Calculated properties

| crystal | space group | theory | electronic DOS in a window of about ±0.2 eV centered on the Fermi energy [states/eV per atom] | average v_F [10⁵ m/s] | spin polarization near E_F [%] | largest on-site spin moment [Bohr magnetons] |
|---|---|---|---|---|---|---|
| FeGa | Pm-3m | r2SCAN | 0.981 | 3.672 | -72.78 | 2.459 |